DFT results

Task: estimate the harmonic transition-state theory on optB88-vdW//rev-vdW-DF2 result for *MoO(OH)I2 → *MoO2I2 + *H over Mo(111) (remark: the same calculation in rev-vdW-DF2 missed its lab check on barriers; a bond is so stretched that an adsorbate may be little more than its pieces; the barrier may be far too high, as the path may not begin at the reactant's lowest pose).
Answer: log10 of the backward rate constant in s⁻¹ (300 °C, per site at unit coverages) -8.4